Computed values

## Mn₂Ru₅RhGa₄ [Cm]
r2SCAN results
remark: not the ground state
magnetic moment: 0.48 μB per atom

## Fe₂Pd₃Au(110) surface [P4/mmm], 5.8 Å film
LDA results
magnetic moment: 1.21 μB per atom